Calculated properties

crystal & symmetry & system & theory & result \\
\hline
Os-Al compound Os₂Al₃ & I4/mmm & isolated [110] nanowire with a diameter of 0.77 nm, made, 15 atoms per repeat, as Al9Os6 & DFT-r2SCAN & proportion of bulk bonds up to 3.2 Å long missing from the unrelaxed as-cut structure 34 %; fraction of undercoordinated atoms in the ideal bulk-cut structure 93 % \\
Nb3Al & Pm-3n & free-standing 0.83 nm diameter [100] nanowire, 16 atoms per repeat, as Al4Nb12 & DFT-r2SCAN & proportion of bulk bonds up to 3.49 Å long missing from the unrelaxed as-cut structure 35 %; fraction of undercoordinated atoms in the ideal bulk-cut structure 88 % \\